Computed values

compound; case; method; remark; core-level Hf 4f7/2 binding energy (from the vacuum level of the adsorbate-free surface, calibrated to one measured line) [eV]
OH-terminated m-HfO2(-111) (terminal OH: 2.3 nm⁻², bridging OH: 2.3 nm⁻²); "surface Hf atom (bonded to 6 O, and to N of the adsorbate; 1.8 Å below the adsorbate-free surface's top heavy atom) beside intact adsorbed NH3, surface coverage 0.76 nm⁻²"; PBEsol ΔSCF on r²SCAN+rVV10 geometries; "its lab check passed, but had no case like this; its calibration, in a metal, may not carry over; less sure for a transition metal in a compound"; 21.09